DFT results

Task: estimate the PBEsol result for wz-AlN with a cation-site Lu concentration of 16.7% ((0001) film, ε$_{xx}$ = ε$_{yy}$ = -3%, single SQS cell (Al$_{40}$Lu$_8$N$_{48}$)) (remark: not checked against measurements).
Answer: lattice constant a 3.118 Å and lattice constant c 5.176 Å

Q: What does PBEsol give for wz-GaN with a cation-site Er concentration of 8.33% (σ = 0, single SQS configuration, Ga$_{44}$Er$_4$N$_{48}$) (remark: not checked against measurements)?
A: The lattice constant a is 3.232 Å and the lattice constant c is 5.218 Å.